First-principles data

compound	case	theory	remark	built-in voltage V$_{bi}$ (top minus bottom electron barrier, D = 0) [V]
wurtzite AlN(0001) capacitor with short-circuited Pt(111) electrodes	8 cation planes thick, fcc Pt strained to fit the film, abrupt single-domain model, with 1/3 N added for each outermost cation at its top interface	r2SCAN+rVV10	not checked against measurements; an electrode reconstructed; such voltages were far off in lab checks, mostly with the wrong sign	-0.69
polar tetragonal (P4mm) PbZr$_{0.5}$Ti$_{0.5}$O$_3$(001) slab between the (001) faces of two short-circuited vanadium electrodes	16 cation planes thick, ending in (Zr,Ti)O2 below and PbO above, ordered alloy, bcc V strained to fit the film, single domain	LDA on r2SCAN+rVV10 geometries	not checked against measurements; the electrode is strained by up to 5.3%; a band edge is near the Fermi level in r2SCAN+rVV10, so carriers may spill into the film; an interface reacted; carriers spilled into the film in r2SCAN+rVV10, so barriers and fields reflect a pinned band edge, not the interface; such voltages were far off in lab checks, mostly with the wrong sign	0.91